DFT results

Compound, Symmetry, System, Method, Result
L-FMg2N (1 1 0) surface, -, thickness t = 4.4 Å, HSE06, calculated smallest direct gap 1.093 eV
AgInSeTe (11-20) surface, R3m, thickness t = 8.9 Å, r2SCAN, surface energy 0.14 J/m²
CGe4Si4Sn, I-4m2, "neutral Va_{Si} (next to 4 Ge), pure-element reservoirs, 50-atom supercell", PBEsol, formation energy -0.35 eV
tantalum nickel silicide (TaNiSi), R-3m, -, PBEsol, elastic constant C33 301.1 GPa; elastic constant C44 56.46 GPa; Poisson's ratio (Hill average) 0.344; longitudinal speed of sound in a polycrystal 5.246 km/s; transverse speed of sound in a polycrystal 2.555 km/s; elastic Debye temperature 347.6 K